First-principles data

Q: What does r²SCAN give for a (02-21)-oriented Fe16 Hf3 Sc4 Zr1 surface (No. 160)?
A: The surface energy is 2.3 J/m2.

Q: What does r²SCAN give for a (110)-oriented Ca2 In2 O5 surface (No. 62)?
A: The surface energy is 1.4 J/m2.

Task: estimate the r²SCAN result for a (1-11)-oriented Bi8 O48 Rh1 Sc7 Sr16 surface (No. 2).
Answer: surface energy 1.3 J/m2

Task: estimate the r²SCAN result for the (041) surface of La3CBi (Cmmm).
Answer: surface energy 0.7 J/m2

Q: What does r²SCAN give for the (001) surface of CoSb2 (P21/c)?
A: The surface energy is 0.8 J/m2.

Q: What does r²SCAN give for a (131)-oriented O1 Sb4 Sn6 Te1 surface (No. 8)?
A: The surface energy is 0.3 J/m2.

Q: What does r²SCAN+rVV10 give for a (112)-oriented rubidium tetrachlorocadmate surface (No. 139)?
A: The surface energy is 0.3 J/m2.

Task: estimate the r²SCAN result for a (331)-oriented lanthanum zirconate pyrochlore surface.
Answer: surface energy 1.2 J/m2